Calculated properties

## gaseous Ni(dmap)2, name: bis(1-dimethylamino-2-propoxo)nickel
ωB97M-V//ωB97X-D3(BJ) results
remark: not checked against measurements
first vertical ionization energy: 6.66 eV
first adiabatic ionization energy: 6.40 eV
adiabatic EA: 0.16 eV
vertical detachment energy (VDE) of the anion: 0.58 eV

## polar orthorhombic (space group No. 29) HfO₂ co-substituted with Al (6.25% of cation sites) and Si (3.12% of cation sites) plus compensating O-site vacancies (1.56% of O sites), fully relaxed, one Hf₂₉Al₂SiO₆₃ SQS, uniform shift-across (SA) switching path through Pbcm, O passing through the cation planes
HSE06 on r2SCAN+rVV10 geometries results
remark: not checked against measurements
polarization switching barrier: 216.9 meV per formula unit

## rearranged form of bare monoclinic HfO2(001), after replacing 5.7 O per nm² by S, surface unit cell of 1.05 nm²
r2SCAN+rVV10 results
remark: a rebuilt layer, which a real surface needn't reach
q_S from Bader charge analysis, averaged over added S with 2 Hf in the first coordination shell: -1.12 e
d(S-Hf), mean for added S bonded to 2 Hf: 2.459 Å

## cubic indium arsenide (InAs) (F-43m), Y replacing In at the coherent twin interface with (111) twin plane, rotational twin, charge state 0
DFT (r2SCAN) results
yttrium Bader net charge at the nearest site to the fault plane: 1.82 e
nearest-neighbor distance of Y on the site nearest the fault plane: 2.759 Å
Q_Bader(Y), far from the fault: 1.82 e
shortest bond length of Y in the bulk-like region away from the fault: 2.762 Å
relaxation volume Ω_rel in the bulk-like region distant from the fault: 11.2 Å3

## cubic ruthenium aluminide (RuAl) (Pm-3m), vacancy-assisted Zn migration, on the Ru sublattice, in a pair with one Ru vacancy
optB86b-vdW on r2SCAN geometries results
remark: not checked against measurements
binding energy of the solute–vacancy pair (positive values mean binding): 0.24 eV

## bimolecular gas-phase exchange NbBr₅ + AlH(CH₃)₂ → NbHBr₄ + Al(CH₃)₂Br
PBE0-D3(BJ)//ωB97X-D3(BJ) results
remark: not checked against measurements
ΔHr(T = 298 K): -74.1 kJ mol⁻¹

## amorphous InGaZnO4 (cooled at 270 K/ps), O atom (bonded to 3 Ga; 2.98 Å from the defect) at an O vacancy holding one H (charge -1; as H on metal; the missing O was bonded to 1 In, 1 Ga and 2 Zn; nearest metals Ga at 1.9 Å, In at 2.2 Å, Zn at 2.2 Å, Zn at 2.7 Å and Zn at 3.6 Å)
LAK on r2SCAN geometries results
remark: such values missed their lab check; a learned potential made the glass; it may ionize in a larger cell; metals trap two of the electrons, and in HSE06 such forms are almost never as stable as charge +1
¹⁷O QCC (C_Q): 4.61 MHz

## Ag⁺ + H + 2e⁻ channel of gas-phase AgH electron ionization
CCSD(T)//ωB97X-D3(BJ) results
remark: not checked against measurements
Eth (thermochemical, 0 K): 9.85 eV